First-principles data

YIn2ScN4 (Pm)
functional: r2SCAN
lowest zone-center optical phonon frequency (negative if imaginary): 87.66 cm-1

ordered InP0.2As0.6Sb0.2 (Imm2)
functional: PET-OMAD-S (machine-learned potential)
lowest zone-center optical phonon frequency (negative if imaginary): 36.27 cm-1